With DFT (PBEsol), we obtain for monoclinic HfZrTi<sub>2</sub>Ge<sub>4</sub>Si<sub>4</sub> (C2) a DOS near E<sub>F</sub> (about ±0.4 eV) of 0.342 states/eV per atom and a formation energy referenced to the C2 phases of HfTiGe<sub>2</sub>Si<sub>2</sub> and ZrTiGe<sub>2</sub>Si<sub>2</sub> of -0.036 meV atom⁻¹.